DFT results

ZnNiMg (Imma), -0.75% uniaxial strain along [100]
functional: SevenNet-l3i5 (machine-learned potential)
strain energy: 0.257 meV per atom
σ_uniaxial (tensile > 0): -0.756 GPa

CuPt-ordered Ga₂PAs, -2% uniaxial strain along [11-20]
functional: GGA-PBE
unit-cell parameter c: 19.55 angstrom
density: 4.632 g/cm³
average nearest-neighbor distance: 2.402 angstrom
shortest As nearest-neighbour distance: 2.439 angstrom
longest As–X distance (X = first-shell neighbor): 2.483 angstrom
⟨ε⊥⟩: 0.426 %

zircon-type ScPO4 (I41/amd), -0.75% uniaxial strain along [110]
functional: GGA-PBEsol
lowest zone-center optical phonon frequency (negative if imaginary): 118.4 1/cm
⟨ε∞⟩: 3.844
direction-averaged n(0): 1.961

Zr5Ge3 (P63/mcm), +1% uniaxial strain along [0001]
functional: GGA-PBEsol
cell volume per atom: 19 Å^3/atom

SnAlMn₆ (P6̄m2)
functional: GGA-PBE
remark: not the ground state
ΔHf: 0.1 eV per atom

TaAlBa₂O₆ (P4/mmm), +5.4% shear strain between [100] and [001]
functional: GGA-PBE
remark: doubtful
electron effective mass: 0.43 mₑ

Al₅Cu₃Pt₂ (P4/mmm), +1.5% biaxial strain in the (001) plane, other dimensions held
functional: GGA-PBE
remark: doubtful
near-Fermi-level density of states (DOS, window half-width ≈ 0.2 eV): 0.325 states/eV per atom

ZnPb₃Te₄ (R3̄m)
functional: GGA-PBE
calculated E_gap: 0.0 eV

TaMoS4 (P-6m2)
functional: r²SCAN+D3(BJ)-ATM
remark: without LO-TO splitting
highest phonon wavenumber at q = 0 (without LO–TO splitting): 454 1/cm

Li₃Na₃Cl₄I₂ (P2/m), -3% biaxial strain in the (100) plane
functional: GGA-PBEsol
longest Cl–X distance (X = first-shell neighbor): 2.875 angstrom
ε⊥ (normal to the (100) plane): 2.229 %

NbRuO₄ (Cmmm), +2.4% biaxial strain in the (001) plane
functional: GGA-PBE
magnetic moment per atom: 0.2 μB per atom

SnGe₂O₆ (C222)
functional: PBE0@PBE
calculated minimum direct energy gap: 5.135 eV

Cd2Sn3O8 (C2/m)
functional: HSE06@PBE
calculated minimum direct energy gap: 2.756 eV

MoW₃S₆Te₂ (Pm), +1.5% biaxial strain in the (001) plane
functional: PBE0@PBE
calculated E_gap: 1.7 eV

SiGe (P6̄m2), -1% biaxial strain in the (10-10) plane
functional: HSE06@PBE
calculated E_gap: 0.8 eV
lab value: Si0.5Ge0.5 (alloy, amorphous): optical gap 1.43 eV (film, hydrogenated a-Si,Ge:H, about 50 at.% Ge, magnetron sputtered, Tauc plot)

AlGaN₂ (P3m1)
functional: GGA-PBEsol
calculated minimum direct energy gap: 2.680 eV